monoclinic Sc6BS5 (C2/m, no. 12) | r2SCAN | C46 15.7 GPa